Ca2Zn15Al2 (R-3m) by DFT-r2SCAN -> calculated band gap 0.00 eV